Calculated properties

formula & symmetry & case & functional & remark & result \\
\hline
CdCl6Sn & R-3 & - & DFT (r2SCAN) & - & median optical transition energy 8.519 eV \\
N & P63/mmc & at 1.5 GPa & r²SCAN+rVV10 & - & median optical transition energy 11.90 eV \\
high-pressure clinoenstatite (MgO3Si) & - & +2% biaxial strain in the (100) plane, other dimensions held & mBEEF & - & median optical transition energy 13.63 eV \\
As2CaO8Ti & P-3 & - & DFT (PBEsol) & - & median optical transition energy 6.821 eV \\
chalcopyrite AgInSe2 & I-42d & +0.8% uniaxial strain along [001] & DFT (r2SCAN) & - & median optical transition energy 4.139 eV; strain energy 0.120 meV per atom; uniaxial stress (+ tensile, − compressive) 0.173 GPa \\
MgZnBiSbN4 & Pc & +2% biaxial strain in the (001) plane, other dimensions held & DFT (r2SCAN) & - & median optical transition energy 4.616 eV; strain energy 8.352 meV per atom; half-trace of the in-plane stress tensor (compression negative) 4.572 GPa \\
As2BaZn2 & P-3m1 & - & DFT (PBEsol) & - & median optical transition energy 2.857 eV \\
GeSi & P-4m2 & +0.5% biaxial strain in the (100) plane & DFT (PBEsol) & - & median optical transition energy 3.455 eV; strain energy 0.610 meV per atom; half-trace of the in-plane stress tensor (compression negative) 0.910 GPa \\
Ag2Cl6Re & Fm-3m & - & evGW@r²SCAN & - & median optical transition energy 9.775 eV \\
Ag3C6LiNa2 & R32 & - & DFT (r2SCAN) & doubtful: two programs disagree under PBEsol & median optical transition energy 5.817 eV \\
Cd3S4Zn & R-3m & at 12 GPa & SCAN+rVV10 & - & median optical transition energy 5.388 eV \\
AuCuK2Te2 & C2/m & - & DFT (r2SCAN) & - & median optical transition energy 4.223 eV \\
Se2Si & Ibam & - & rev-vdW-DF2 & doubtful: it relaxed to a cell whose proportions differ from the given one's by over 8% & median optical transition energy 5.629 eV \\
MgPb3S2SeTe & I4mm & +1.6% uniaxial strain along [110], other dimensions held & DFT (r2SCAN) & - & median optical transition energy 3.272 eV; strain energy 1.725 meV per atom; uniaxial stress (+ tensile, − compressive) 1.255 GPa \\
O4Sr3Zn & Amm2 & - & G0W0+BSE & - & median optical transition energy 6.816 eV \\
F3Sb & Ama2 & - & r²SCAN+D3(BJ) & - & median optical transition energy 8.277 eV \\